Calculated properties

* gaseous WO2(OH)(OtBu)⁻, doublet, anion of: (tert-butoxo)(hydroxo)dioxotungsten: ωB97X-D3(BJ) Hirshfeld ρs(OH ligand) 0.06, Hirshfeld spin density on the OtBu ligand 0.10